{"formula": "ZrInAgTe3(010) surface", "sg": "#11", "case": "slab thickness = 10.2 Å", "xc": "HISS", "remark": "doubtful: it includes the strain energy of another functional's geometry", "surface energy [J/m^2]": 0.37}
{"formula": "Ga5InSb6", "sg": "#3", "case": "phosphorus-for-antimony substitution (P_{Sb}) (next to 3 Ga and 1 In), 1 out of 12", "xc": "DFT-r2SCAN", "substitution energy [eV]": -0.16}
{"formula": "Mo2TiHfN2", "sg": "#6", "case": "neutral molybdenum antisite on the hafnium site (Mo_{Hf}), 24-atom supercell, elemental reference states", "xc": "DFT-PBEsol", "defect formation energy [eV]": 1.53}
{"formula": "NiCo2PdGe2", "sg": "#156", "case": "iron-for-nickel substitution (Fe_{Ni}), 1 out of 6", "xc": "DFT-HSE06", "remark": "doubtful: it includes the strain energy of another functional's geometry", "substitution energy [eV]": 1.06}
{"formula": "MoTa(001) surface", "sg": "#47", "case": "slab thickness = 11.4 Å", "xc": "EAM (force field)", "surface energy [J/m^2]": 2.14}
{"formula": "In3BiTe4", "sg": "I4/mmm", "xc": "DFT-r2SCAN", "atomic volume [Å³/atom]": 31.7}
{"formula": "Ca3PBr3", "sg": "#221", "xc": "mBEEF", "electron effective mass [m_e]": 0.48}
{"formula": "Mo3Ta(110) surface", "sg": "#225", "case": "slab thickness = 13.4 Å", "xc": "DFT-r2SCAN", "surface energy [J/m^2]": 3.03}
{"formula": "NiBa2SbO6", "sg": "#225", "case": "tin-for-antimony substitution (Sn_{Sb}), 1 out of 4", "xc": "DFT-r2SCAN", "unit cell dimension a [Å]": 8.017, "average nearest-neighbor distance at the 6-coordinate dopant site [Å]": 2.075, "per-atom volume change ΔV/V0 [%]": -0.160}
{"formula": "NaKCsP", "sg": "#164", "case": "neutral potassium vacancy defect (Vac_{K}), 32-atom supercell, elemental reference states", "xc": "DFT-PBEsol", "defect formation energy [eV]": 1.04}
{"formula": "TiLa3Sb5", "sg": "#193", "case": "zirconium-for-titanium substitution (Zr_{Ti}), 1 out of 4", "xc": "r2SCAN+rVV10", "substitution energy [eV]": -0.56}
{"formula": "NbTi2", "case": "(001)-oriented film, thickness ≈ 13 Å, Hf substituted for the outermost Ti", "xc": "MGGAC", "average DOS within approximately ±0.2 eV of the Fermi level [states/eV per atom]": 1.537}
{"formula": "GaAuSe2(101) surface", "sg": "#84", "case": "slab thickness = 17.6 Å", "xc": "HSEsol", "valence band maximum below the vacuum level [eV]": 6.60}
{"formula": "NiPd2Co2(11-20) surface", "sg": "#160", "case": "slab thickness = 7.8 Å", "xc": "DFT-r2SCAN", "computed VBM–CBM gap [eV]": 0.00}
{"formula": "RbKCs2As6", "sg": "#42", "xc": "DFT (LDA)", "atomic volume [Å³/atom]": 33.6}
{"formula": "In2AuPt2La3Mg", "sg": "#38", "case": "germanium-for-indium substitution (Ge_{In}), 1 out of 8", "xc": "DFT-HSE06", "average DOS within approximately ±0.4 eV of the Fermi level [states/eV per atom]": 0.516}